According to PET-OMat-S (machine-learned potential), Al_{Sn} in SnS2 in I-42d, No. 122 (substitution level 1/10) (remark: doubtful: it relaxed to a cell whose proportions differ from the given one's by over 8%) has a substitution energy E_sub of -0.98 eV.